First-principles data

## LiPt3B (space group P-62m), r2SCAN structure
PBEsol results
average carrier speed at the Fermi level: 6.70 ×10⁵ m/s